Calculated properties

formula; case; theory; remark; excess thermal resistivity at 300 K [m K/kW]
β-silicon nitride; Se incorporated on the N sublattice, isotropic average, 1 × 10²⁰ cm⁻³ defects of charge -1 at the N(2c) site on the C3 axis, excluding scattering by free carriers; HSE06 (partly with r2SCAN force constants) + T-matrix and Boltzmann transport; "the same calculation in r2SCAN missed its lab check on dopants that give free carriers; the defect's scattering is probably a little low; may not be converged in the phonon mesh; this method makes the pure crystal's conductivity far too high"; 8.7